First-principles data

compound; symmetry; system; functional; remark; result
gallium monophosphide; -; Si_Ga–Zn_Ga complex, lowest-energy structure taken separately for each charge; r2SCAN; not checked against measurements; "relaxation volume of the defect with charge 0 -4.8 Å3; minimum dE_f/dε over defect orientations for biaxial tensile strain in the (001) plane, charge state 0 27 meV/%; (dE_f/dε_∥)_max over orientations, (001) biaxial strain, tension positive, q = 0 32 meV/%; strain derivative of the defect formation energy for uniaxial stress along [110] (tensile strain positive), charge state 0, minimum over defect orientations 13 meV/%; dE_f/dε for uniaxial stress ∥ [110] (ε > 0 in tension, q = 0, max. over orientations) 15 meV/%"
4H-carborundum; -; complex formed by sulfur substituting for carbon and vanadium substituting for silicon, lowest-energy structure taken separately for each charge; DD-r2SCAN; not checked against measurements; "relaxation volume in charge state +1 with the Fermi level at the valence band maximum 13.2 Å3; relaxation volume for q = +1, E_F at the CBM 13.6 Å3; slope of defect formation energy vs. (001) biaxial tensile strain, charge state +1, Fermi level at VBM -490 meV/%; first derivative of the defect formation energy with respect to tensile strain, [100] uniaxial stress, q = +1, Fermi level pinned at the top of the valence band -196 meV/%"
tetragonal germanium oxide; -; As_Ge–As_Ge complex, lowest-energy structure taken separately for each charge; r2SCAN; not checked against measurements; "relaxation volume of the defect with charge 0 9.5 Å3; slope of the defect formation energy versus biaxial strain in the (001) plane (tensile positive) for charge state 0 -124 meV/%; strain coefficient of the formation energy for uniaxial stress along [100], tension positive, charge state q = 0 -33 meV/%"
monoclinic HfO2; P21/c; S on O's site next to a vacancy of Hf, in its lowest form at each charge; r2SCAN; not checked against measurements; "relaxation volume in charge state -4 with the Fermi level at the valence band maximum 10.5 Å3; relaxation volume for q = -4, E_F at the CBM 7.0 Å3; slope of defect formation energy vs. (001) biaxial tensile strain, charge state -4, Fermi level at VBM -308 meV/%; first derivative of the defect formation energy with respect to tensile strain, [100] uniaxial stress, q = -4, Fermi level pinned at the top of the valence band -178 meV/%"
corundum (aluminium oxide); -; Ca_Al–Ge_Al complex, lowest-energy structure taken separately for each charge; r2SCAN; not checked against measurements; "relaxation volume in charge state +2 with the Fermi level at the valence band maximum 15.1 Å3; relaxation volume for q = +2, E_F at the CBM 31.0 Å3"
aluminium nitride; -; Ti_Al–Zr_Al complex, lowest-energy structure taken separately for each charge; HSE06; "the spin is unsure; not checked against measurements"; "relaxation volume in charge state -1 with the Fermi level at the valence band maximum 14.0 Å3; relaxation volume for q = -1, E_F at the CBM 7.0 Å3; slope of defect formation energy vs. (001) biaxial tensile strain, charge state -1, Fermi level at VBM -547 meV/%; minimum ∂E_form/∂ε over orientations, uniaxial tension along [100] with lateral relaxation, charge state -1, Fermi level at E_v -214 meV/%; formation energy change per unit tensile strain under [100] uniaxial stress, highest value over orientations, q = -1, E_F at the valence band maximum -184 meV/%"
anatase titanium(IV) oxide; I41/amd, No. 141; S_O–V_O complex, at the global minimum of its migration energy profile; HSE06; "a rival form or path lies close; not checked against measurements"; "relaxation volume in charge state +2 with the Fermi level at the valence band maximum 13.8 Å3; relaxation volume for q = +2, E_F at the CBM 13.4 Å3"
monoclinic zirconium oxide; -; Ca_Zr–F_O complex, lowest-energy structure taken separately for each charge; DD-r2SCAN; not checked against measurements; "relaxation volume in charge state -1 with the Fermi level at the valence band maximum 8.2 Å3; relaxation volume for q = -1, E_F at the CBM 7.9 Å3; slope of defect formation energy vs. (001) biaxial tensile strain, charge state -1, Fermi level at VBM -134 meV/%; first derivative of the defect formation energy with respect to tensile strain, [100] uniaxial stress, q = -1, Fermi level pinned at the top of the valence band -91 meV/%"
gallium monoarsenide; -; Si_As–V_As complex, lowest-energy structure taken separately for each charge; HSE06; -; "relaxation volume of the defect with charge 0 -9.1 Å3; minimum dE_f/dε over defect orientations for biaxial tensile strain in the (001) plane, charge state 0 15 meV/%; (dE_f/dε_∥)_max over orientations, (001) biaxial strain, tension positive, q = 0 93 meV/%; strain derivative of the defect formation energy for uniaxial stress along [110] (tensile strain positive), charge state 0, minimum over defect orientations -10 meV/%; dE_f/dε for uniaxial stress ∥ [110] (ε > 0 in tension, q = 0, max. over orientations) 101 meV/%"
zinc-blende boron monoarsenide; -; Sb_B center, lowest-energy structure taken separately for each charge; HSE06; not checked against measurements; "relaxation volume of the defect with charge 0 24.6 Å3; slope of the defect formation energy versus biaxial strain in the (001) plane (tensile positive) for charge state 0 -340 meV/%; strain derivative of the defect formation energy for uniaxial stress along [110] (tensile strain positive), charge state 0, minimum over defect orientations -199 meV/%; dE_f/dε for uniaxial stress ∥ [110] (ε > 0 in tension, q = 0, max. over orientations) -135 meV/%"
alpha-quartz silicon(IV) oxide; -; C_Si–Na_i complex, lowest-energy structure taken separately for each charge; r2SCAN; "the pair may not be bound; not checked against measurements"; "relaxation volume in charge state +2 with the Fermi level at the valence band maximum -0.3 Å3; relaxation volume for q = +2, E_F at the CBM 29.5 Å3"